RPBE run on 6-atom tantalum cluster supported on bare β-Mo2N(001), unreacted with the surface (remark: the same calculation in r2SCAN+rVV10 missed its lab check; a larger cell may hold a lower, longer shape; rests on an intact structure that is metastable against reacting with the surface) finished: energy of the heaped or upright form less the flat-lying form = 0.35 eV
r2SCAN+rVV10 run on In5 cluster on Al(111), unreacted with the surface (remark: this method missed its lab check) finished: energy of the heaped or upright form less the flat-lying form = 0.42 eV
r2SCAN+rVV10 run on In5 cluster on W(110), unreacted with the surface (remark: this method missed its lab check) finished: energy of the heaped or upright form less the flat-lying form = 0.96 eV
r2SCAN+rVV10 run on Ag_6 cluster on α-Al2O3(0001) hydroxylated with 15.3 bridging OH per nm², unreacted with the surface (remark: this method missed its lab check; the flat form isn't level) finished: energy of the heaped or upright form less the flat-lying form = -0.03 eV
PBEsol run on 4-atom cobalt nucleus on the clean MgO(100) surface, unreacted with the surface (remark: the same calculation in r2SCAN+rVV10 missed its lab check; the flat form isn't level) finished: energy of the heaped or upright form less the flat-lying form = -0.55 eV
PBEsol run on adsorbed tantalum cluster of 4 atoms on graphene, unreacted with the surface (remark: the same calculation in r2SCAN+rVV10 missed its lab check) finished: energy of the heaped or upright form less the flat-lying form = -0.94 eV
RPBE run on 4-atom titanium nucleus on the clean TiN(100) surface, unreacted with the surface (remark: the same calculation in r2SCAN+rVV10 missed its lab check; the program warned about an electronic state) finished: energy of the heaped or upright form less the flat-lying form = 2.02 eV
PBEsol run on Pt_6 supported on the 0.25 ML (2×2) phase of hcp-bound O on Ru(0001), unreacted with the surface (remark: the same calculation in r2SCAN+rVV10 missed its lab check; a larger cell may hold a lower, longer shape; rests on an intact structure that is metastable against reacting with the surface) finished: energy of the heaped or upright form less the flat-lying form = 0.61 eV
RPBE run on 5-atom Co cluster on bare distorted cubic TaN(100), unreacted with the surface (remark: the same calculation in r2SCAN+rVV10 missed its lab check; a soft, vacancy-free slab, unlike the real crystal; the flat form isn't level) finished: energy of the heaped or upright form less the flat-lying form = -0.23 eV
r2SCAN+rVV10 run on Rh_4 on the (101) face of α-cristobalite SiO2, single silanol number 4.9 OH/nm², unreacted with the surface (remark: this method missed its lab check; may include a change of the surface itself; rests on an intact structure that is metastable against reacting with the surface) finished: energy of the heaped or upright form less the flat-lying form = -0.48 eV
rev-vdW-DF2 run on Rh4 on S-deficient monolayer MoS2 (freestanding, one S vacancy per 16 top S sites), unreacted with the surface (remark: the same calculation in r2SCAN+rVV10 missed its lab check; rests on an intact structure that is metastable against reacting with the surface) finished: energy of the heaped or upright form less the flat-lying form = -0.02 eV
RPBE run on a 3-atom Sb cluster on bare tetragonal W2N(001), of the β-Mo2N type, unreacted with the surface (remark: the same calculation in r2SCAN+rVV10 missed its lab check; the surface is metastable, as it has a lower form) finished: energy of the heaped or upright form less the flat-lying form = 2.67 eV
PBEsol run on 2-atom gold cluster supported on bare β-Si3N4(0001), unreacted with the surface (remark: the same calculation in r2SCAN+rVV10 missed its lab check; the surface is metastable, as it has a lower form; the flat form isn't level) finished: energy of the heaped or upright form less the flat-lying form = 0.85 eV
r2SCAN+rVV10 run on a 3-atom W cluster on bare AlN(10-10), unreacted with the surface (remark: this method missed its lab check) finished: energy of the heaped or upright form less the flat-lying form = 1.38 eV
r2SCAN+rVV10 run on Mo6 cluster on Ta(110), unreacted with the surface (remark: this method missed its lab check) finished: energy of the heaped or upright form less the flat-lying form = 1.54 eV
r2SCAN+rVV10 run on Ni6 cluster on Rh(111), unreacted with the surface (remark: this method missed its lab check; the slab's magnetism may be an artefact) finished: energy of the heaped or upright form less the flat-lying form = 0.95 eV
r2SCAN+rVV10 run on Sn_4 on bare Si(100)-p(2×2) with tilted (buckled) dimers, unreacted with the surface (remark: this method missed its lab check; the flat form isn't level) finished: energy of the heaped or upright form less the flat-lying form = 1.09 eV
rev-vdW-DF2 run on a 3-atom Mn cluster on monolayer WS2, unreacted with the surface (remark: the same calculation in r2SCAN+rVV10 missed its lab check; its magnetic state differs between methods) finished: energy of the heaped or upright form less the flat-lying form = -0.49 eV
rev-vdW-DF2 run on 4-atom silver nucleus on the clean GaN(10-10) surface, unreacted with the surface (remark: the same calculation in r2SCAN+rVV10 missed its lab check) finished: energy of the heaped or upright form less the flat-lying form = 0.31 eV
RPBE run on Ag3 cluster on Cu(111), unreacted with the surface (remark: the same calculation in r2SCAN+rVV10 missed its lab check) finished: energy of the heaped or upright form less the flat-lying form = 0.50 eV
rev-vdW-DF2 run on a 4-atom Ni cluster on monolayer 1T-HfS2, unreacted with the surface (remark: the same calculation in r2SCAN+rVV10 missed its lab check) finished: energy of the heaped or upright form less the flat-lying form = 2.23 eV
HSE06+D3(BJ)//r2SCAN+rVV10 run on a 4-atom Mn cluster on bare monoclinic HfO2(-111), unreacted with the surface (remark: the same calculation in r2SCAN+rVV10 missed its lab check; the program warned about an electronic state; its magnetic state differs between methods) finished: energy of the heaped or upright form less the flat-lying form = 0.24 eV
r2SCAN+rVV10 run on Pt3 cluster on Pt(111), unreacted with the surface (remark: this method missed its lab check; the program warned about an electronic state) finished: energy of the heaped or upright form less the flat-lying form = 1.31 eV
PBEsol run on Ti4 cluster on Ti(0001), unreacted with the surface (remark: the same calculation in r2SCAN+rVV10 missed its lab check; the program warned about an electronic state; the slab's magnetism may be an artefact) finished: energy of the heaped or upright form less the flat-lying form = 2.31 eV
HSE06+D3(BJ)//r2SCAN+rVV10 run on 6-atom Cu cluster on bare Si0.5Ge0.5(100), with buckled dimers (p(2×2)), unreacted with the surface (remark: the same calculation in r2SCAN+rVV10 missed its lab check; an atom lies within the surface) finished: energy of the heaped or upright form less the flat-lying form = 0.33 eV
rev-vdW-DF2 run on Mn_4 cluster on an h-BN monolayer, unreacted with the surface (remark: the same calculation in r2SCAN+rVV10 missed its lab check; the flat form may be barely stable, or a saddle; its magnetic state differs between methods) finished: energy of the heaped or upright form less the flat-lying form = 0.03 eV
PBEsol run on Cu3 cluster on Ag(111), unreacted with the surface (remark: the same calculation in r2SCAN+rVV10 missed its lab check) finished: energy of the heaped or upright form less the flat-lying form = 0.84 eV
HSE06+D3(BJ)//r2SCAN+rVV10 run on Ir_6 on bare wz-ZnO(10-10), unreacted with the surface (remark: the same calculation in r2SCAN+rVV10 missed its lab check; a larger cell may hold a lower, longer shape; rests on an intact structure that is metastable against reacting with the surface; the program warned about an electronic state; the flat form isn't level) finished: energy of the heaped or upright form less the flat-lying form = 0.03 eV
r2SCAN+rVV10 run on Mo_5 on ML 1T-PtSe2, unreacted with the surface (remark: this method missed its lab check; rests on an intact structure that is metastable against reacting with the surface; the flat form isn't level) finished: energy of the heaped or upright form less the flat-lying form = -1.11 eV